With DFT (PBEsol), we obtain for ordered WHf0.5Ti0.5SiGe3 [C2] a R at 589 nm of 52.13 %, a real part of the complex refractive index at 589 nm of 4.201, an imaginary part of the refractive index at 589 nm of 2.838, a real part of the complex refractive index at 193 nm of 1.700 and an imaginary part of the refractive index at 193 nm of 3.405. Calculations on PtCo2W [Cmcm] with DFT (PBEsol) yield a R at 589 nm of 64.19 %, a real part of the complex refractive index at 589 nm of 5.167, an imaginary part of the refractive index at 589 nm of 4.437, a real part of the complex refractive index at 193 nm of 1.293 and an imaginary part of the refractive index at 193 nm of 2.353. Calculations on TaAg [Pm-3m] with DFT-LDA yield a R at 589 nm of 55.45 %, a real part of the complex refractive index at 589 nm of 2.244, an imaginary part of the refractive index at 589 nm of 3.102, a real part of the complex refractive index at 193 nm of 2.090 and an imaginary part of the refractive index at 193 nm of 2.291. With G0W0+BSE, we obtain for orthorhombic bismuth metasilicate [Cmc2_1] a R at 589 nm of 13.98 % and a real part of the complex refractive index at 589 nm of 2.195. Calculations on Ag3Li4 [I4/mmm] with DFT (r2SCAN) yield a R at 589 nm of 86.60 %, a real part of the complex refractive index at 589 nm of 0.650, an imaginary part of the refractive index at 589 nm of 4.084, a real part of the complex refractive index at 193 nm of 0.758 and an imaginary part of the refractive index at 193 nm of 1.138. Calculations on Cd6Fe [Cmcm] with DFT (PBEsol) yield a R at 589 nm of 67.86 %, a real part of the complex refractive index at 589 nm of 3.727, an imaginary part of the refractive index at 589 nm of 4.902, a real part of the complex refractive index at 193 nm of 0.346 and an imaginary part of the refractive index at 193 nm of 1.636. With DFT (PBEsol), we obtain for In3Ag3LiBa2Ge [P-4m2] a R at 589 nm of 64.36 %, a real part of the complex refractive index at 589 nm of 1.667, an imaginary part of the refractive index at 589 nm of 3.405, a real part of the complex refractive index at 193 nm of 0.861 and an imaginary part of the refractive index at 193 nm of 1.628. With DFT (PBEsol), we obtain for RuV4Nb [Amm2] a R at 589 nm of 59.18 %, a real part of the complex refractive index at 589 nm of 3.210, an imaginary part of the refractive index at 589 nm of 3.705, a real part of the complex refractive index at 193 nm of 0.908 and an imaginary part of the refractive index at 193 nm of 2.455. With DFT (PBEsol), we obtain for CuMoO4 (copper molybdate) [C2/c] a R at 589 nm of 27.18 %, a real part of the complex refractive index at 589 nm of 3.043, an imaginary part of the refractive index at 589 nm of 0.607, a real part of the complex refractive index at 193 nm of 2.038 and an imaginary part of the refractive index at 193 nm of 1.255. Calculations on a neutral oxygen vacancy (Vac(O)) (site 1 of 4) in V3MgO4F4 [Pm] (24-site supercell) with DFT (r2SCAN) yield a R at 589 nm of 6.738 %, a real part of the complex refractive index at 589 nm of 1.614, an imaginary part of the refractive index at 589 nm of 0.300, a real part of the complex refractive index at 193 nm of 1.976 and an imaginary part of the refractive index at 193 nm of 0.671. With OFR2, we obtain for SrAs3 (strontium triarsenide) [C2/m] a R at 589 nm of 40.81 %, a real part of the complex refractive index at 589 nm of 4.114, an imaginary part of the refractive index at 589 nm of 1.285, a real part of the complex refractive index at 193 nm of 1.392 and an imaginary part of the refractive index at 193 nm of 2.230. Calculations on substitutional titanium on the magnesium site (Ti(Mg)) in Mg2GeO4 (magnesium orthogermanate) [I4_1/amd] (sublattice concentration 1/8) with DFT (r2SCAN) (remark: doubtful: the moment doesn't fit the electron count, so bands are partly filled on this k-mesh) yield a R at 589 nm of 5.610 %, a real part of the complex refractive index at 589 nm of 1.524, an imaginary part of the refractive index at 589 nm of 0.296, a real part of the complex refractive index at 193 nm of 2.079 and an imaginary part of the refractive index at 193 nm of 0.442.